DFT results

We ran PBEsol on HSE06 geometries on the C_N-C_B associate in boron nitride (F-43m) (charge +1, spin 1/2, about Cs symmetry, nucleus: N with 4 B at 1.54 to 1.59 Å, 2.59 Å from the atom with the most spin, mean of 2 alike) and found that its isotropic part of the nitrogen-14 hyperfine tensor is 1.98 MHz, its nitrogen-14 anisotropic hyperfine parameter (A∥ − a)/2 is 2.50 MHz, its quadrupolar coupling constant CQ for nitrogen-14 is 0.37 MHz and its local spin population from Voronoi analysis is 0.039 electrons.
When Ca on Al's site next to Ti on Al's site in wurtzite AlN (P63mc) (charge -1, spin 1/2, about Cs symmetry, nucleus: N with 2 Al at 1.84 Å, 1 Ti at 1.90 Å and 1 Ca at 2.26 Å, 1.9 Å from the atom with the most spin) is calculated with HSE, the isotropic part of the nitrogen-14 hyperfine tensor is -3.83 MHz, the nitrogen-14 anisotropic hyperfine parameter (A∥ − a)/2 is -0.71 MHz, the quadrupolar coupling constant CQ for nitrogen-14 is 0.60 MHz, the η is 0.53, the local spin population from Voronoi analysis is -0.005 electrons and the PAW-sphere s spin population of the atom is -0.002 electrons.
We ran DD-PBE0 on HSE06 geometries on the Fe_Ga-As_N associate in wurtzite gallium(III) nitride (charge +2, spin 5/2, about Cs symmetry, nucleus: N with 1 Fe at 1.91 Å and 3 Ga at 1.95 to 1.99 Å, 1.91 Å from the atom with the most spin, mean of 2 alike) (remark: a state with opposed spins is lower; not HSE06's ground state) and found that its isotropic part of the nitrogen-14 hyperfine tensor is 3.29 MHz, its nitrogen-14 anisotropic hyperfine parameter (A∥ − a)/2 is 0.58 MHz, its quadrupolar coupling constant CQ for nitrogen-14 is 0.63 MHz and its local spin population from Voronoi analysis is 0.177 electrons.